ZnAlNO (Pca21), As substituting for N, 1 in 8 by HSE06 => substitution energy 3.67 eV
GaInN2 (#160), O_N defect (next to 1 Ga and 3 In), 1 in every 14 substituted by PBEsol => substitution energy -2.14 eV